GGA-PBE predicts that Ni2Ga3 (P-3m1) has a formation energy of -0.41 eV per atom.

GGA-PBEsol gives SrCaZr2O6 (P4/mmm) (remark: without LO-TO splitting) a highest zone-center phonon frequency of 802 cm⁻¹.

r2SCAN+D3(BJ) gives NaO (Immm) (ε_biax = -3.6% in the (010) plane) a mean electron effective mass of 0.73 electron masses.

GGA-PBEsol gives ordered Sn0.125Ge0.25Si0.625 (P3m1) (pressure: 4 GPa) a volume of 21.2 Å³ per atom.

GGA-PBE predicts that Fe3Co2Cu7 (P-4m2) (pressure: 4 GPa) has a net magnetic moment of 0.95 μB per atom.

r²SCAN gives AuCuIn4 (I422) (remark: doubtful: the k-mesh, or the interpolation on it, may be too coarse) a density of states within about 0.2 eV of the Fermi level of 0.347 states/eV per atom.

AM05 predicts that WB4 (Immm) has a density of states within about 0.2 eV of the Fermi level of 0.078 states/eV per atom.

MACE-MPA-0 (machine-learned potential) predicts that TiCoGe2 (P4/mmm) has a formation energy of -0.21 eV per atom.